Calculated properties

According to r2SCAN, CaHfN2 (space group P4/nmm) has a cell volume per atom of 15.7 Å³ per atom.
At the HSE06 level, MgTa2C (space group R3m) shows a DOS within ~0.2 eV of E_F of 0.266 states/eV per atom and a mean Fermi velocity ⟨v_F⟩ of 4.044 10⁵ m/s.
According to PET-MAD-S 1.6 (machine-learned potential), N2NbV (space group Pmm2) (2/2 superlattice) has a cell volume per atom of 9.8 Å³ per atom.
According to SevenNet-0 (machine-learned potential), B2SbSc4Te (space group P-6m2) has a G_VRH of 25.64 GPa, an E_Hill of 68.51 GPa, an elastic tensor component C11 of 88.07 GPa, an elastic tensor component C12 of 53.83 GPa, an elastic tensor component C13 of 55.18 GPa and an elastic tensor component C33 of 132.7 GPa.
According to PBEsol, GaNaSe2 (space group P-3m1) (with the lattice vectors of NaAlSe2) has a calculated electronic band gap of 0.74 eV.
At the r2SCAN level, CLu4S2 (space group Cmmm) shows an enthalpy of formation of -1.48 eV/atom.
According to r2SCAN, CdO2S2Zn3 (space group C2) ((001) plane strained biaxially by +1%) has a cell volume per atom of 16.5 Å³ per atom.
According to PET-OMAD-S (machine-learned potential), Al2Ga3N2P3 (space group R3m) has an incompressibility of 103 GPa.
At the HSE06+D3(BJ) level, SiGe3S6Se2 (space group P1) shows a directionally averaged hole effective mass (harmonic mean) of 1.405 m₀, a G_VRH of 8.41 GPa, an E_Hill of 21.87 GPa, a maximum zone-centre phonon frequency ω_max of the modelled cell of 567.1 1/cm, a formation energy referenced to the Cm phases of Si2S3Se and Ge2S3Se of 2.330 meV/atom and a Poisson's ratio from the Hill-averaged bulk and shear moduli of 0.301.
According to PBEsol, Al3As7Ga2In2 (space group R3m) has a θ_D^el of 313.0 K.
According to PET-OMat-S (machine-learned potential), BaNi3 (space group R-3m) (+1% uniaxial strain along [0001]) has a cell volume per atom of 19.8 Å³ per atom.
At the LDA level, S3Se2Sn3Te (space group P3m1) shows a DOS within ~0.2 eV of E_F of 0.158 states/eV per atom.
At the r2SCAN level, cubic trizirconium tetranitride ((001) plane strained biaxially by +2%) shows a minimum optical phonon frequency ω_min at the Γ point (imaginary modes negative) of 114.2 1/cm.
At the PBEsol level, Al4As4InSb (space group R3m) ((11-20) plane strained biaxially by -1%) (remark: without LO-TO splitting) shows a highest-frequency Γ mode without LO–TO splitting of 378 1/cm.
According to PET-MAD-S 1.6 (machine-learned potential), CaLaIrGa (space group Amm2) has a G_VRH of 25.35 GPa, an E_Hill of 65.88 GPa, a Poisson's ratio from the Hill-averaged bulk and shear moduli of 0.299, a longitudinal wave velocity of the polycrystalline aggregate of 3.469 km/s, an isotropic aggregate V_S of 1.856 km/s and a θ_D^el of 211.4 K.
At the HSE06 level, AuBr3CsRb3 (space group Amm2) (remark: doubtful: it includes the strain energy of another functional's geometry) shows a formation energy referenced to the Cmmm phases of Cs4AuBr3 and Rb4AuBr3 of 3.552 meV/atom.